Formula & Space group & Case & Theory & Result \\
\hline
hexagonal Zr3PtAl3Si2 & P-62m & - & DFT-PBEsol & elastic tensor component C33 213.8 GPa; elastic tensor component C44 90.10 GPa; Poisson's ratio (Voigt–Reuss–Hill average) 0.335; speed of sound (longitudinal, polycrystalline) 5.605 km s⁻¹; transverse wave speed c_T in a polycrystalline solid 2.792 km s⁻¹; Debye temperature from elastic wave velocities 364.5 K \\
trigonal Ti2SSe2Te & P3m1 & - & HSE06+D3(BJ) & elastic tensor component C33 66.00 GPa; elastic tensor component C44 24.81 GPa; Poisson's ratio (Voigt–Reuss–Hill average) 0.202 \\
D022 niobium trialuminide & - & - & DFT-r2SCAN & elastic tensor component C33 293.7 GPa; elastic tensor component C44 116.6 GPa; Poisson's ratio (Voigt–Reuss–Hill average) 0.170; speed of sound (longitudinal, polycrystalline) 7.974 km s⁻¹; transverse wave speed c_T in a polycrystalline solid 5.028 km s⁻¹; Debye temperature from elastic wave velocities 657.7 K \\
tetragonal SrMgTiPt2 & I-4m2 & - & DFT-PBEsol & elastic tensor component C33 149.3 GPa; elastic tensor component C44 26.70 GPa; Drude ħω_p (rms average over x, y and z) 2.730 eV; ab-plane unscreened plasma frequency 2.899 eV; ħω_p,c 2.356 eV; bulk resistivity × MFP, directional mean 18.71 10⁻¹⁶ Ω m² \\
tetragonal La2RuRhGe2 & P-4m2 & - & DFT-PBEsol & elastic tensor component C33 99.18 GPa; elastic tensor component C44 21.74 GPa; Drude ħω_p (rms average over x, y and z) 2.662 eV; ab-plane unscreened plasma frequency 2.466 eV; ħω_p,c 3.015 eV; bulk resistivity × MFP, directional mean 23.92 10⁻¹⁶ Ω m² \\
trigonal RbGeAs & P3m1 & - & DFT-PBEsol & elastic tensor component C33 48.62 GPa; elastic tensor component C44 20.16 GPa; Poisson's ratio (Voigt–Reuss–Hill average) 0.259; speed of sound (longitudinal, polycrystalline) 3.603 km s⁻¹; transverse wave speed c_T in a polycrystalline solid 2.055 km s⁻¹; Debye temperature from elastic wave velocities 222.8 K \\
trigonal HfTi3C2As2 & P3m1 & - & DFT-PBEsol & elastic tensor component C33 311.8 GPa; elastic tensor component C44 156.5 GPa; Poisson's ratio (Voigt–Reuss–Hill average) 0.298; speed of sound (longitudinal, polycrystalline) 6.197 km s⁻¹; transverse wave speed c_T in a polycrystalline solid 3.322 km s⁻¹; Debye temperature from elastic wave velocities 463.3 K \\
trigonal Ga3NPAs & P3m1 & - & DFT-PBEsol & elastic tensor component C33 198.2 GPa; elastic tensor component C44 44.08 GPa; Drude ħω_p (rms average over x, y and z) 1.533 eV; ab-plane unscreened plasma frequency 1.696 eV; ħω_p,c 1.139 eV; bulk resistivity × MFP, directional mean 95.54 10⁻¹⁶ Ω m² \\
tetragonal V4MoAl & P4/mmm & - & DFT-PBEsol & elastic tensor component C33 278.6 GPa; elastic tensor component C44 40.05 GPa; Poisson's ratio (Voigt–Reuss–Hill average) 0.359; speed of sound (longitudinal, polycrystalline) 6.349 km s⁻¹; transverse wave speed c_T in a polycrystalline solid 2.977 km s⁻¹; Debye temperature from elastic wave velocities 417.6 K \\
tetragonal Ba2ScTaO6 & P4/mmm & - & SOGGA & elastic tensor component C33 337.6 GPa; elastic tensor component C44 95.94 GPa; Poisson's ratio (Voigt–Reuss–Hill average) 0.240; speed of sound (longitudinal, polycrystalline) 6.408 km s⁻¹; transverse wave speed c_T in a polycrystalline solid 3.749 km s⁻¹; Debye temperature from elastic wave velocities 516.8 K \\
tetragonal MgZnGeSe4 & I-4 & - & DFT-PBEsol & elastic tensor component C33 42.54 GPa; elastic tensor component C44 25.49 GPa; Poisson's ratio (Voigt–Reuss–Hill average) 0.300; speed of sound (longitudinal, polycrystalline) 3.450 km s⁻¹; transverse wave speed c_T in a polycrystalline solid 1.844 km s⁻¹; Debye temperature from elastic wave velocities 208.6 K \\
HfZrCSe & R3m & - & DFT-PBEsol & elastic tensor component C33 324.3 GPa; elastic tensor component C44 143.2 GPa; Drude ħω_p (rms average over x, y and z) 1.650 eV; ab-plane unscreened plasma frequency 1.792 eV; ħω_p,c 1.321 eV; bulk resistivity × MFP, directional mean 76.50 10⁻¹⁶ Ω m² \\
tetragonal Rb2SeCl4Br2 & I4/mmm & - & DFT-PBEsol & elastic tensor component C33 20.19 GPa; elastic tensor component C44 9.30 GPa; Poisson's ratio (Voigt–Reuss–Hill average) 0.267; speed of sound (longitudinal, polycrystalline) 2.600 km s⁻¹; transverse wave speed c_T in a polycrystalline solid 1.466 km s⁻¹; Debye temperature from elastic wave velocities 157.9 K \\
hexagonal SrPt2Zn3 & P6/mmm & - & DFT-HSE06 & elastic tensor component C33 198.8 GPa; elastic tensor component C44 44.58 GPa; Poisson's ratio (Voigt–Reuss–Hill average) 0.308; speed of sound (longitudinal, polycrystalline) 3.907 km s⁻¹; transverse wave speed c_T in a polycrystalline solid 2.056 km s⁻¹; Debye temperature from elastic wave velocities 257.8 K \\
tetragonal Hf4RhCd & P4/mmm & - & DFT-PBEsol & elastic tensor component C33 137.9 GPa; elastic tensor component C44 84.61 GPa; Drude ħω_p (rms average over x, y and z) 3.694 eV; ab-plane unscreened plasma frequency 4.184 eV; ħω_p,c 2.437 eV; bulk resistivity × MFP, directional mean 15.22 10⁻¹⁶ Ω m² \\
tetragonal B2PN & P-4m2 & - & DFT-HSE06 & elastic tensor component C33 536.5 GPa; elastic tensor component C44 266.2 GPa; Poisson's ratio (Voigt–Reuss–Hill average) 0.137; estimated Vickers hardness (empirical correlation) 34.97 GPa; speed of sound (longitudinal, polycrystalline) 13.07 km s⁻¹; transverse wave speed c_T in a polycrystalline solid 8.478 km s⁻¹ \\
rocksaline MgMoN2 & - & P = 12 GPa & DFT-PBEsol & elastic tensor component C33 606.3 GPa; elastic tensor component C44 215.6 GPa; Poisson's ratio (Voigt–Reuss–Hill average) 0.212; speed of sound (longitudinal, polycrystalline) 9.566 km s⁻¹; transverse wave speed c_T in a polycrystalline solid 5.786 km s⁻¹; Debye temperature from elastic wave velocities 909.8 K \\
tetragonal Y3Ni2Cu & P4/mmm & - & DFT-PBEsol & elastic tensor component C33 147.0 GPa; elastic tensor component C44 35.04 GPa; Poisson's ratio (Voigt–Reuss–Hill average) 0.313; speed of sound (longitudinal, polycrystalline) 4.609 km s⁻¹; transverse wave speed c_T in a polycrystalline solid 2.405 km s⁻¹; Debye temperature from elastic wave velocities 300.0 K \\
Ti3BC3 & P4/mmm & - & HISS & elastic tensor component C33 652.9 GPa; elastic tensor component C44 168.0 GPa; Poisson's ratio (Voigt–Reuss–Hill average) 0.199; speed of sound (longitudinal, polycrystalline) 10.44 km s⁻¹; transverse wave speed c_T in a polycrystalline solid 6.403 km s⁻¹; Debye temperature from elastic wave velocities 988.0 K \\
tetragonal Ta4Mo & I4/m & - & DFT-PBEsol & elastic tensor component C33 313.9 GPa; elastic tensor component C44 65.09 GPa; Drude ħω_p (rms average over x, y and z) 6.711 eV; ab-plane unscreened plasma frequency 6.194 eV; ħω_p,c 7.641 eV; bulk resistivity × MFP, directional mean 6.046 10⁻¹⁶ Ω m² \\
hexagonal Ba2Zn2SiGe & P-6m2 & - & DFT-PBEsol & elastic tensor component C33 71.99 GPa; elastic tensor component C44 30.88 GPa; Poisson's ratio (Voigt–Reuss–Hill average) 0.226; speed of sound (longitudinal, polycrystalline) 4.097 km s⁻¹; transverse wave speed c_T in a polycrystalline solid 2.437 km s⁻¹; Debye temperature from elastic wave velocities 270.3 K \\
LaTi2PdRh & I4mm & - & DFT-HSE06 & elastic tensor component C33 138.9 GPa; elastic tensor component C44 24.07 GPa; Poisson's ratio (Voigt–Reuss–Hill average) 0.361; speed of sound (longitudinal, polycrystalline) 4.646 km s⁻¹; transverse wave speed c_T in a polycrystalline solid 2.169 km s⁻¹; Debye temperature from elastic wave velocities 266.8 K \\
Fe2NiRu5 & I4/mmm & - & DFT-PBEsol & elastic tensor component C33 473.1 GPa; elastic tensor component C44 214.1 GPa; Poisson's ratio (Voigt–Reuss–Hill average) 0.269; speed of sound (longitudinal, polycrystalline) 6.921 km s⁻¹; transverse wave speed c_T in a polycrystalline solid 3.891 km s⁻¹; Debye temperature from elastic wave velocities 560.0 K \\
Sr2CuGa & R3m & - & DFT-PBEsol & elastic tensor component C33 23.27 GPa; elastic tensor component C44 5.25 GPa; Drude ħω_p (rms average over x, y and z) 3.039 eV; ab-plane unscreened plasma frequency 3.088 eV; ħω_p,c 2.939 eV; bulk resistivity × MFP, directional mean 22.80 10⁻¹⁶ Ω m² \\